r²SCAN run on ZrRuSi [P2_1/m] finished: minimum Ru–neighbor distance d_min = 2.372 Å